Calculated properties

Q: What does HSE06 ΔSCF on r2SCAN+rVV10 geometries give for a surface Hf atom (bonded to 4 F and 4 O; 2.2 Å below the adsorbate-free surface's top heavy atom) beside intact adsorbed trisilylamine on fluorinated monoclinic HfO2(-111) surface (18.3 F/nm²) (at a coverage of 0.76/nm²) (remark: its lab check passed, but had no case like this; the surface is metastable, as it has a lower form; its calibration, in a metal, may not carry over; a bond of the surface opens; less sure for a transition metal in a compound)?
A: The Hf 4f7/2 binding energy (referenced to the vacuum level of the adsorbate-free surface, calibrated to one measured line) is 24.92 eV.

Task: estimate the PBEsol ΔSCF on r2SCAN+rVV10 geometries result for a Hf atom (bonded to 4 N, and to N of the surface) of intact adsorbed Hf(NMe2)4 on amorphous Si3N4 with 4.3 F and 4.3 NH per nm² (coverage 0.86 per nm²) (remark: its lab check passed, but had no case like this; one small patch, and a learned potential made the glass; the surface is metastable, as it has a lower form; its calibration, in a metal, may not carry over; less sure for a transition metal in a compound).
Answer: Hf 4f7/2 binding energy (referenced to the vacuum level of the adsorbate-free surface, calibrated to one measured line) 20.40 eV